1. GaCsS2-mC16 [C2/c]: hybrid DFT (HSE06) calculated least direct gap 4.44 eV
2. Hg2CdSeS2 [Imm2]: hybrid DFT (HSE06) calculated least direct gap 0.69 eV, calculated band gap with spin-orbit coupling 0.65 eV, density 6.75 g/cm³, energy above competing phases 20 meV/atom
3. ZnSnO2 [Pnnm]: hybrid DFT (HSE06) calculated least direct gap 3.43 eV
4. KHgPdAlS4 [I-4]: hybrid DFT (HSE06) calculated least direct gap 2.50 eV, calculated band gap with spin-orbit coupling 2.26 eV, density 4.64 g/cm³, energy above competing phases 114 meV/atom
5. TiHgLa2O6 [P21/c]: hybrid DFT (HSE06) calculated least direct gap 3.85 eV, calculated band gap with spin-orbit coupling 3.48 eV
6. In3Tl2KSe6 [C2/m]: hybrid DFT (HSE06) calculated least direct gap 1.45 eV, calculated band gap with spin-orbit coupling 1.03 eV
7. Al2TeO6 [P-31m]: DFT (r2SCAN) calculated least direct gap 2.49 eV
8. AlZn4CuS6 [C2]: hybrid DFT (HSE06) calculated least direct gap 2.70 eV, density 3.85 g/cm³, energy above competing phases 21 meV/atom
9. Ba3HfSn2O9 [P4/mmm]: hybrid DFT (HSE06) calculated least direct gap 3.46 eV, calculated band gap with spin-orbit coupling 3.17 eV
10. AlCu3LiSbO6 [P-6c2]: hybrid DFT (HSE06) calculated least direct gap 2.45 eV, calculated band gap with spin-orbit coupling 2.45 eV
11. Li3SeF [Pm-3m]: hybrid DFT (HSE06) calculated least direct gap 5.12 eV
12. Sr2CuH5 [Ama2]: hybrid DFT (HSE06) calculated least direct gap 3.67 eV, calculated band gap with spin-orbit coupling 2.90 eV